Calculated properties

According to DFT-PBEsol, the point defect Ag_Zn in Mg5ZnO6 [P4/mmm] (sublattice concentration 1/4) (remark: doubtful) has a net spin moment of the cell of 0.374 μB and a largest spin moment on one atom of 0.145 μB. At the N12-SX level, a (110) slab of cadmium polonide (CdPo) [F-43m] (11.8 Å thick film) shows an electron affinity of 3.85 eV. According to DFT-PBEsol, K substituting for Eu in EuAg5 [P6/mmm] (1 in 6) has a lattice constant a of 5.567 Å, a lattice constant c of 4.576 Å, a mean distance from the doped site to its 18 nearest neighbours of 3.500 Å and a change in volume per atom of 0.546 %. According to r²SCAN+SOC, the point defect V_Nb[0] in ordered Ta1.5Nb1.5Pt [R32] (32 atoms/cell) has a density of states within about 0.4 eV of the Fermi level of 0.830 states/eV per atom. At the DFT (LDA) level, the (0001) surface of eta-TiNi3 [P63/mmc] (18.5 Å film) (remark: doubtful: it includes the strain energy of another functional's geometry) shows a surface energy of 2.64 J/m2. At the DFT-HSE06 level, Li2WO4-IV [C2/c] shows a theoretical smallest direct gap of 5.385 eV. According to DFT-r2SCAN, the point defect V_Si[0] (next to 3 Ge and 1 Si) in ordered Ge0.375Si0.625 [I-42m] (64 atoms/cell) has a mean outward shift of the defect site's first shell of neighbours of -0.155 Å and a largest shift of a host atom of 0.222 Å. According to DFT-PBEsol, MgNiSi [P4/nmm] has a density of states within about 0.4 eV of the Fermi level of 0.526 states/eV per atom.